Simulation summary

We ran HSE06+rVV10 on r2SCAN+rVV10 geometries on one calcium atom on an unsupported, defect-free monolayer of 1H-WS2 (as-landed position, N_sheet = 81 with PBC) (remark: the spin state depends on the k-mesh) and found that its HOMO energy relative to the vacuum level on the atom's side is -3.68 eV and its lowest unoccupied eigenvalue aligned to the electrostatic vacuum potential on the atom's side is -3.43 eV. When one scandium atom on an unsupported, defect-free monolayer of 1H-MoTe2 (as-landed position, N_sheet = 63 with PBC) is calculated with HSE06+rVV10 on r2SCAN+rVV10 geometries, the HOMO energy relative to the vacuum level on the atom's side is -3.74 eV and the lowest unoccupied eigenvalue aligned to the electrostatic vacuum potential on the atom's side is -3.20 eV. We ran r2SCAN+rVV10 on single vanadium adatom on suspended monolayer GaS without defects (as-landed position, N_sheet = 64 with PBC) and found that its HOMO energy relative to the vacuum level on the atom's side is -4.64 eV and its lowest unoccupied eigenvalue aligned to the electrostatic vacuum potential on the atom's side is -4.13 eV. When single Cd atom on Se-deficient freestanding monolayer 1T-PtSe2, one Se atom removed from the top surface (at its adsorption site for approach from above, sheet supercell of 47 atoms) is calculated with r2SCAN+rVV10, the HOMO energy relative to the vacuum level on the atom's side is -5.09 eV and the lowest unoccupied eigenvalue aligned to the electrostatic vacuum potential on the atom's side is -4.52 eV. We ran r2SCAN+rVV10 on one Zn atom on free-standing monolayer 1H-MoSe2 with two neighbouring empty Se columns (where it lands, in a periodic sheet of 77 atoms) and found that its HOMO energy relative to the vacuum level on the atom's side is -5.26 eV and its lowest unoccupied eigenvalue aligned to the electrostatic vacuum potential on the atom's side is -4.69 eV. We ran HSE06+rVV10 on r2SCAN+rVV10 geometries on one Au atom on free-standing monolayer 1H-WS2 with one S vacancy in the upper face (where it lands from above, in a periodic sheet of 80 atoms) and found that its HOMO energy relative to the vacuum level on the atom's side is -4.90 eV and its lowest unoccupied eigenvalue aligned to the electrostatic vacuum potential on the atom's side is -4.16 eV. We ran HSE06+rVV10 on r2SCAN+rVV10 geometries on one tantalum atom on an unsupported, defect-free monolayer of 1T-SnS2 (as-landed position, N_sheet = 48 with PBC) and found that its HOMO energy relative to the vacuum level on the atom's side is -6.62 eV and its lowest unoccupied eigenvalue aligned to the electrostatic vacuum potential on the atom's side is -5.33 eV. When single Mn atom on S-deficient freestanding monolayer GaS, one S atom removed from the top surface (at its adsorption site for approach from above, sheet supercell of 63 atoms) is calculated with r2SCAN+rVV10, the HOMO energy relative to the vacuum level on the atom's side is -5.43 eV and the lowest unoccupied eigenvalue aligned to the electrostatic vacuum potential on the atom's side is -3.75 eV. When Y adatom on a free-standing 1H-WS2 monolayer with two neighbouring V_S2 column vacancies, top and bottom S missing in each (as-landed position, N_sheet = 77 with PBC) is calculated with r2SCAN+rVV10, the HOMO energy relative to the vacuum level on the atom's side is -4.66 eV and the lowest unoccupied eigenvalue aligned to the electrostatic vacuum potential on the atom's side is -4.25 eV. When Na on free-standing 1L h-BN with a V_B under +6% biaxial strain (tensile) (as-landed position, N_sheet = 71 with PBC) is calculated with HSE06+rVV10 on r2SCAN+rVV10 geometries, the HOMO energy relative to the vacuum level on the atom's side is -5.77 eV and the lowest unoccupied eigenvalue aligned to the electrostatic vacuum potential on the atom's side is -4.03 eV. When an Ni adatom on a free-standing 1H-MoS2 monolayer with a single top-side S vacancy, biaxially stretched by 4% (at its adsorption site for approach from above, sheet supercell of 80 atoms) is calculated with HSE06+rVV10 on r2SCAN+rVV10 geometries, the HOMO energy relative to the vacuum level on the atom's side is -6.05 eV and the lowest unoccupied eigenvalue aligned to the electrostatic vacuum potential on the atom's side is -4.85 eV. We ran HSE06+rVV10 on r2SCAN+rVV10 geometries on one Mn atom on free-standing pristine monolayer 1T-HfS2 (where it lands, in a periodic sheet of 48 atoms) and found that its HOMO energy relative to the vacuum level on the atom's side is -5.14 eV and its lowest unoccupied eigenvalue aligned to the electrostatic vacuum potential on the atom's side is -4.63 eV. We ran r2SCAN+rVV10 on Sc adatom on free-standing 1L 1H-MoSe2 with one V_Mo point defect (as-landed position, N_sheet = 80 with PBC) and found that its HOMO energy relative to the vacuum level on the atom's side is -5.56 eV and its lowest unoccupied eigenvalue aligned to the electrostatic vacuum potential on the atom's side is -5.08 eV. When one K atom on free-standing monolayer 1T-PtS2 with two S vacancies, one in each face and as close as they can be (where it lands, in a periodic sheet of 46 atoms) is calculated with HSE06+rVV10 on r2SCAN+rVV10 geometries, the HOMO energy relative to the vacuum level on the atom's side is -5.16 eV and the lowest unoccupied eigenvalue aligned to the electrostatic vacuum potential on the atom's side is -3.97 eV. We ran r2SCAN+rVV10 on one Cs atom on free-standing monolayer 1H-MoS2 with two S vacancies, one in each face and as close as they can be (where it lands, in a periodic sheet of 79 atoms) and found that its HOMO energy relative to the vacuum level on the atom's side is -4.37 eV and its lowest unoccupied eigenvalue aligned to the electrostatic vacuum potential on the atom's side is -3.77 eV. When one Ti atom on free-standing monolayer h-BN with a divacancy (where it lands, in a periodic sheet of 70 atoms) is calculated with HSE06+rVV10 on r2SCAN+rVV10 geometries, the HOMO energy relative to the vacuum level on the atom's side is -4.43 eV and the lowest unoccupied eigenvalue aligned to the electrostatic vacuum potential on the atom's side is -2.37 eV. We ran HSE06+rVV10 on r2SCAN+rVV10 geometries on one tantalum atom on an unsupported, defect-free monolayer of 1T-HfSe2 (as-landed position, N_sheet = 48 with PBC) and found that its HOMO energy relative to the vacuum level on the atom's side is -5.28 eV and its lowest unoccupied eigenvalue aligned to the electrostatic vacuum potential on the atom's side is -4.70 eV. We ran HSE06+rVV10 on r2SCAN+rVV10 geometries on one platinum atom on an unsupported, defect-free monolayer of 1H-MoSe2 (as-landed position, N_sheet = 81 with PBC) and found that its HOMO energy relative to the vacuum level on the atom's side is -5.71 eV and its lowest unoccupied eigenvalue aligned to the electrostatic vacuum potential on the atom's side is -3.79 eV. When one Pt atom on free-standing monolayer 1H-MoS2 with two neighbouring empty S columns (where it lands, in a periodic sheet of 77 atoms) is calculated with r2SCAN+rVV10, the HOMO energy relative to the vacuum level on the atom's side is -5.74 eV and the lowest unoccupied eigenvalue aligned to the electrostatic vacuum potential on the atom's side is -5.10 eV. When one palladium atom on an unsupported, defect-free monolayer of 1T-ZrS2 (as-landed position, N_sheet = 48 with PBC) is calculated with r2SCAN+rVV10, the HOMO energy relative to the vacuum level on the atom's side is -6.35 eV and the lowest unoccupied eigenvalue aligned to the electrostatic vacuum potential on the atom's side is -5.09 eV. When one gallium atom on an unsupported, defect-free monolayer of 1H-MoTe2 (as-landed position, N_sheet = 63 with PBC) is calculated with HSE06+rVV10 on r2SCAN+rVV10 geometries, the HOMO energy relative to the vacuum level on the atom's side is -4.52 eV and the lowest unoccupied eigenvalue aligned to the electrostatic vacuum potential on the atom's side is -3.62 eV. We ran HSE06+rVV10 on r2SCAN+rVV10 geometries on single Au atom on free-standing monolayer 1H-WSe2 with one Se of the top layer substituted by O (at its adsorption site for approach from above, sheet supercell of 81 atoms) and found that its HOMO energy relative to the vacuum level on the atom's side is -5.14 eV and its lowest unoccupied eigenvalue aligned to the electrostatic vacuum potential on the atom's side is -4.19 eV. When one Cs atom on free-standing pristine monolayer 1H-MoTe2 (where it lands, in a periodic sheet of 63 atoms) is calculated with r2SCAN+rVV10 (remark: the spin state depends on the k-mesh), the HOMO energy relative to the vacuum level on the atom's side is -2.77 eV and the lowest unoccupied eigenvalue aligned to the electrostatic vacuum potential on the atom's side is -2.64 eV. When single Ru atom on free-standing monolayer 1H-MoS2 with one S of the top layer substituted by O (at its adsorption site for approach from above, sheet supercell of 81 atoms) is calculated with HSE06+rVV10 on r2SCAN+rVV10 geometries, the HOMO energy relative to the vacuum level on the atom's side is -5.36 eV and the lowest unoccupied eigenvalue aligned to the electrostatic vacuum potential on the atom's side is -4.12 eV.